[GGA-PBEsol] Zr4CN in Cmmm, neutral vacant carbon site, 24-atom cell: density of states within about 0.4 eV of the Fermi level = 0.676 states/eV per atom
[LDA] TaMoS2Se2 in P-6m2, neutral Ta-on-Se antisite, under -3% of biaxial strain in the (0001) plane (on the ordered crystal's own axes), 24-atom cell: density of states within about 0.4 eV of the Fermi level = 0.301 states/eV per atom